Bi1 Sb3 Te6 [R3m, rhombohedral] | r2SCAN+D4 | shear modulus G: 18 GPa | Young's modulus of elasticity: 45 GPa [experimental value: Bi0.5Sb1.5Te3 (alloy, R-3m): shear modulus 21.1 GPa (initial sample before powdering, 4 mass% excess Te, ultrasonic), Young's modulus 54.5 GPa (initial sample before powdering, 4 mass% excess Te, ultrasonic)]